rutile-type RuO2, +3% biaxial strain in the (110) plane; GFN1-xTB (tight binding); E(ε) − E(0) 18.34 meV/atom; direction-averaged in-plane stress σ_ip (positive for tension) 8.787 GPa
Al2NP in P3m1, +0.8% biaxial strain in the (11-20) plane; PET-OMat-S (machine-learned potential); E(ε) − E(0) 1.460 meV/atom; direction-averaged in-plane stress σ_ip (positive for tension) 1.870 GPa
MgZnSe2 in R-3m, +1% biaxial strain in the (0001) plane; PET-MAD-S 1.6 (machine-learned potential); E(ε) − E(0) 1.760 meV/atom; direction-averaged in-plane stress σ_ip (positive for tension) 1.419 GPa
Ti6HfNb2In3 in Cmmm, +1.2% biaxial strain in the (001) plane; PET-OMat-S (machine-learned potential); E(ε) − E(0) 1.479 meV/atom; direction-averaged in-plane stress σ_ip (positive for tension) 1.001 GPa
anatase-type ZrO2 in I41/amd, +2.4% biaxial strain in the (110) plane, other dimensions held; rigid-ion Morse (force field); E(ε) − E(0) 19.98 meV/atom; direction-averaged in-plane stress σ_ip (positive for tension) 8.898 GPa
Pb3Sn3SeS5 in Cm, +1.5% biaxial strain in the (100) plane; DFT-LDA; E(ε) − E(0) 2.560 meV/atom; direction-averaged in-plane stress σ_ip (positive for tension) 1.053 GPa
Mg3ZnO4 in P3m1, -0.75% biaxial strain in the (0001) plane; PET-OMat-S (machine-learned potential); E(ε) − E(0) 1.019 meV/atom; direction-averaged in-plane stress σ_ip (positive for tension) -1.799 GPa
trigonal Se, +1.5% uniaxial strain along [1-100], other dimensions held; MACE-MPA-0+D3(BJ) (machine-learned potential); E(ε) − E(0) 0.504 meV/atom; longitudinal stress in uniaxial tension (+) or compression (−) 0.365 GPa
ordered Mg0.5Zn0.5O in Cmmm, No. 65, -1.5% biaxial strain in the (001) plane; rigid-ion Morse (force field); E(ε) − E(0) 1.522 meV/atom; direction-averaged in-plane stress σ_ip (positive for tension) -1.227 GPa
NaLiSrSiO4 in I-4, No. 82, -2% biaxial strain in the (001) plane; CHGNet 0.3.0+D3(BJ) (machine-learned potential); E(ε) − E(0) 3.673 meV/atom; direction-averaged in-plane stress σ_ip (positive for tension) -2.384 GPa
Hf4PtPd in P4/mmm, +2.4% uniaxial strain along [001], other dimensions held; HSE (remark: doubtful); E(ε) − E(0) 5.867 meV/atom
NaLiBe2Sb2 in P-3m1, +2.4% uniaxial strain along [11-20]; AM05; E(ε) − E(0) 3.193 meV/atom; longitudinal stress in uniaxial tension (+) or compression (−) 2.248 GPa
NaLaRuH6 in F-43m, No. 216, +4.5% shear strain between [001] and [110]; LAK; E(ε) − E(0) 2.398 meV/atom; stress in shear 1.528 GPa
LaInO3 in P63/mmc, -2% uniaxial strain along [11-20]; DFT-LDA; E(ε) − E(0) 2.796 meV/atom; longitudinal stress in uniaxial tension (+) or compression (−) -2.874 GPa
Sb2S3 in P2_1/c, No. 14, -0.8% biaxial strain in the (010) plane; rVV10; E(ε) − E(0) 0.716 meV/atom; direction-averaged in-plane stress σ_ip (positive for tension) -0.545 GPa
Zn3S2Te in I-4m2, +3.6% biaxial strain in the (001) plane; DFT-LDA; E(ε) − E(0) 14.09 meV/atom; direction-averaged in-plane stress σ_ip (positive for tension) 2.932 GPa
ordered Mg0.5Cd0.5Te in P-4m2, No. 115, -1.5% biaxial strain in the (001) plane; r²SCAN+D3(BJ); E(ε) − E(0) 1.991 meV/atom; direction-averaged in-plane stress σ_ip (positive for tension) -0.609 GPa
PbO2 in I4_1/amd, No. 141, +3% biaxial strain in the (100) plane, other dimensions held; PET-MAD-S 1.6 (machine-learned potential); E(ε) − E(0) 20.68 meV/atom; direction-averaged in-plane stress σ_ip (positive for tension) 6.446 GPa
ordered AlP0.5Sb0.5 in R3m, No. 160, -4.5% biaxial strain in the (10-10) plane, other dimensions held; GGA-PBEsol; E(ε) − E(0) 54.56 meV/atom; direction-averaged in-plane stress σ_ip (positive for tension) -8.434 GPa
Zr3SSe5 in P3m1, +1% biaxial strain in the (0001) plane; GFN1-xTB (tight binding) (remark: doubtful: it relaxed to a cell whose proportions differ from the given one's by over 8%); E(ε) − E(0) 1.445 meV/atom; direction-averaged in-plane stress σ_ip (positive for tension) 0.953 GPa
GaAl3As3Sb in Cm, -1.5% biaxial strain in the (100) plane, other dimensions held; GFN1-xTB (tight binding); E(ε) − E(0) 4.976 meV/atom; direction-averaged in-plane stress σ_ip (positive for tension) -2.392 GPa
ordered Si0.5Ge0.5 in P2_1, No. 4, -3% uniaxial strain along [100], other dimensions held; GFN1-xTB (tight binding); E(ε) − E(0) 9.192 meV/atom; longitudinal stress in uniaxial tension (+) or compression (−) -4.740 GPa
MgCu2SiS4 in Pmn2_1, No. 31, -1.2% biaxial strain in the (010) plane; SCAN+rVV10; E(ε) − E(0) 2.591 meV/atom; direction-averaged in-plane stress σ_ip (positive for tension) -1.645 GPa
ZnMg3S3Se in R3m, +0.5% biaxial strain in the (11-20) plane; r²SCAN+D4; E(ε) − E(0) 0.375 meV/atom; direction-averaged in-plane stress σ_ip (positive for tension) 0.535 GPa